{"formula": "Sr-doped tetragonal (P42/nmc) Hf0.5Zr0.5O2 with Sr on 6.25% of cation sites and compensating vacancies on 3.12% of O sites", "case": "polar-phase (111) in-plane lattice, ε∥ = +2%, this phase in its lowest-energy epitaxial orientation, single quasirandom Hf15Zr15Sr2O62 supercell", "xc": "DFT-PBEsol", "remark": "the same calculation in r2SCAN+rVV10 missed its lab check; the tetragonal cell is distorted, and is tetragonal only on average", "tr(ε^S)/3 (static, relative)": 35.8, "static relative permittivity perpendicular to the film plane, strain held fixed, 4-fold axis inclined about 55° to the normal": 26.0, "ε_min^S (static, smallest principal value)": 23.9, "median principal value of the static relative permittivity tensor, constant strain": 27.8, "highest principal static relative permittivity at constant strain": 55.7}
{"formula": "bixbyite In2O3", "case": "interstitial nitrogen, charge +1, spin 1, about C1 symmetry, nucleus: O with 4 In at 2.17 to 2.23 Å, 2.72 Å from the atom with the most spin", "xc": "DFT-HSE06", "remark": "the sign means little, as η is near 1", "¹⁷O quadrupole coupling constant [MHz]": -1.42, "η": 0.99}
{"formula": "bare tungsten(110)", "case": "reaction OctPO3H2 → C8H18O3P* + H* (by O-H scission; OctPO3H2 = octylphosphonic acid), 1.48 nm² supercell, gas pressure 10 Pa", "xc": "transition-state theory on optB88-vdW//r2SCAN+rVV10", "remark": "r2SCAN+rVV10 missed its lab check on sticking probabilities; crowded by its periodic images", "log₁₀ of the net reaction rate per surface site (s⁻¹) at 150 °C, side reactions ignored": 4.3, "log₁₀ of the net reaction rate per surface site (s⁻¹) at 250 °C, side reactions ignored": 4.2, "log₁₀ of the net reaction rate per surface site (s⁻¹) at 350 °C, side reactions ignored": 4.2, "log₁₀ of the net reaction rate per surface site (s⁻¹) at 450 °C, side reactions ignored": 4.1}
{"formula": "amorphous Ga-Zn-O with Ga:Zn = 1:5", "case": "Zn atom (bonded to 4 O and 1 H; to 4 O without the defect; 2.01 Å from the defect) at interstitial H (charge -1; as H on metal; nearest metals Zn at 1.7 Å, Zn at 2.0 Å, Zn at 2.2 Å, Zn at 3.0 Å and Ga at 3.2 Å)", "xc": "DFT-r2SCAN", "remark": "not checked against measurements; a learned potential made the glass; usually not the lowest form at this charge; without the cell's charged background, about 0.2 eV higher per unit of positive charge; with the core hole its sign may differ", "Zn 1s XPS binding energy shift (initial-state approximation) referenced to the mean of all Zn sites in the defect-free film [eV]": -0.35, "initial-state ΔBE(Zn 1s) vs. the same atom without the defect [eV]": -0.09}
{"formula": "HfO2 (amorphous, 6.7 surface OH per nm²)", "case": "surface Hf atom (bonded to 6 O, and to N of the adsorbate; 3.2 Å below the adsorbate-free surface's top heavy atom) beside intact adsorbed HNMe2, surface coverage 0.84 nm⁻²", "xc": "r2SCAN ΔSCF on r2SCAN+rVV10 geometries", "remark": "its lab check passed, but had no case like this; one small patch, and a learned potential made the glass; less sure for a transition metal in a compound", "Hf 4f7/2 chemical shift referenced to the substrate's own Hf 4f7/2 line [eV]": 0.19, "Hf 4f7/2 BE shift from the substrate line (initial-state part only) [eV]": 0.13, "final-state (screening) contribution to the Hf 4f7/2 binding energy shift from the substrate line [eV]": 0.06}
{"formula": "the reaction Al(N(CH3)2)2* + ScBr3* → Al(N(CH3)2)2Br* + ScBr2* on Al/Sc-terminated Al3Sc(111)", "xc": "harmonic transition-state theory on r2SCAN+rVV10//rev-vdW-DF2", "remark": "the same calculation in rev-vdW-DF2 missed its lab check on barriers", "log10 of the site-normalized forward rate constant in s⁻¹ at unit coverages, 200 °C": 3.6, "log10 of the site-normalized forward rate constant in s⁻¹ at unit coverages, 300 °C": 5.0, "log10 of the site-normalized forward rate constant in s⁻¹ at unit coverages, 400 °C": 6.0}
{"formula": "dissociation of adsorbed HCl into Cl* and H* on Rh(111) at a Cl precoverage of 4.0 nm⁻²", "case": "surface cell area 1.01 nm²", "xc": "optB88-vdW//rev-vdW-DF2", "remark": "the same calculation in rev-vdW-DF2 missed its lab check on clean surfaces' barriers; an adsorbed state may be short-lived; the saddle is mainly another motion than the bond's breaking", "activation energy (Ea) relative to the adsorbed reactant state [eV]": 0.03}
{"formula": "Y_S defect in a free-standing 2H-WS2 monolayer", "xc": "DFT-HSE06", "remark": "the spin is unsure; such sites, shapes and spins missed their lab check", "overall spin moment when the charge is +1 [μ_B]": 2}